Computed values

With DD-r²SCANH with spin-orbit coupling, we obtain for CuLi<sub>2</sub>PSe<sub>4</sub> in I-4 an energy by which the lowest direct gap exceeds the band gap with the DD-r2SCANH functional of 0.01 eV.
Calculations on Re8Te8Se8AtCl31 in P1 with HSE06+D3 yield a magnetic moment per atom of 0.00 Bohr magnetons per atom.
With PBEsol, we obtain for CaPd2Ga2 in I4/mmm a ρ of 7.15 g cm⁻³, a signed distance to the hull of all other phases (positive above) of 30 meV/atom and a DOS at the Fermi level of 0.46 per eV per atom.
With r2SCAN, we obtain for the (110) surface of LiSiB<sub>6</sub> in Cmce a surface energy per unit area of 2.48 J/m2.